r2SCAN+rVV10 run on trigonal ordered Ge0.05Si0.95C in P3m1 finished: ρ_calc = 3.39 g/cm³, signed distance to the hull of all other phases (positive above) = 22 meV/atom, E_coh per atom = 6.53 eV/atom
r2SCAN+U+rVV10 run on monoclinic CuO finished: ρ_calc = 6.41 g/cm³, signed distance to the hull of all other phases (positive above) = 5 meV/atom [experiment: density = 6.515 g/cm³ (single crystal, X-ray density, X-ray diffraction)]